| Formula | Symmetry | Functional | Remark | Result | expt. |
|---|---|---|---|---|---|
| HfMoN2 | #187 | MACE-MPA-0 (machine-learned potential) | doubtful: it relaxed to a cell whose proportions differ from the given one's by over 8% | elastic constant C44 87.97 GPa; Poisson's ratio (Hill average) 0.322; longitudinal speed of sound in a polycrystal 5.272 km/s; transverse speed of sound in a polycrystal 2.700 km/s; elastic Debye temperature 406.4 K | - |
| VB | #225 | DFT-PBEsol | - | elastic constant C44 104.9 GPa; Poisson's ratio (Hill average) 0.246; longitudinal speed of sound in a polycrystal 9.180 km/s; transverse speed of sound in a polycrystal 5.326 km/s; elastic Debye temperature 828.6 K | - |
| WMoS2Te2 | #187 | PET-OMat-S+D3(BJ) (machine-learned potential) | - | elastic constant C44 21.05 GPa; Poisson's ratio (Hill average) 0.233 | - |
| SnGe11 | #156 | PET-OMAD-S (machine-learned potential) | - | elastic constant C44 30.15 GPa; Poisson's ratio (Hill average) 0.251; Vickers hardness (empirical estimate) 5.215 GPa; longitudinal speed of sound in a polycrystal 4.409 km/s; transverse speed of sound in a polycrystal 2.541 km/s; elastic Debye temperature 292.3 K | - |
| Sr2HfMnO6 | #123 | CHGNet 0.3.0 (machine-learned potential) | not the ground state | elastic constant C44 59.32 GPa; Poisson's ratio (Hill average) 0.277; longitudinal speed of sound in a polycrystal 5.928 km/s; transverse speed of sound in a polycrystal 3.290 km/s; elastic Debye temperature 463.5 K | - |
| PbGe2C3 | #156 | PET-OMat-S (machine-learned potential) | - | elastic constant C44 82.61 GPa; Poisson's ratio (Hill average) 0.208; longitudinal speed of sound in a polycrystal 5.857 km/s; transverse speed of sound in a polycrystal 3.556 km/s; elastic Debye temperature 481.5 K | - |
| LiYHf2O6 | #123 | MACE-MPA-0 (machine-learned potential) | - | elastic constant C44 41.52 GPa; Poisson's ratio (Hill average) 0.323; longitudinal speed of sound in a polycrystal 6.157 km/s; transverse speed of sound in a polycrystal 3.147 km/s; elastic Debye temperature 441.4 K | - |
| SiSn | #187 | DFT-PBEsol | - | elastic constant C44 27.97 GPa | - |
| InTe | #194 | DFT (LDA) | - | elastic constant C44 8.39 GPa; Poisson's ratio (Hill average) 0.269 | - |
| Ga2AlAsSb2 | #156 | DFT (LDA) | doubtful | elastic constant C44 31.37 GPa; Poisson's ratio (Hill average) 0.268; Vickers hardness (empirical estimate) 4.971 GPa; longitudinal speed of sound in a polycrystal 4.493 km/s; transverse speed of sound in a polycrystal 2.531 km/s; elastic Debye temperature 282.6 K | - |
| Sc5VN6 | #164 | PET-OMat-S (machine-learned potential) | - | elastic constant C44 155.2 GPa; Poisson's ratio (Hill average) 0.188; longitudinal speed of sound in a polycrystal 9.497 km/s; transverse speed of sound in a polycrystal 5.886 km/s; elastic Debye temperature 868.9 K | - |
| hexagonal diamond Si | #194 | Tersoff (force field) | - | elastic constant C44 45.40 GPa; Poisson's ratio (Hill average) 0.274; Vickers hardness (empirical estimate) 7.847 GPa; longitudinal speed of sound in a polycrystal 8.473 km/s; transverse speed of sound in a polycrystal 4.725 km/s; elastic Debye temperature 576.7 K | Si (Fd-3m): Poisson's ratio 0.279, transverse speed of sound 5.41 km/s, Debye temperature 640 K; Si (cubic, Fd-3m): longitudinal speed of sound 9 km/s; Si (diamond, Fd-3m): Knoop hardness 1150 kgf/mm² (300 K) |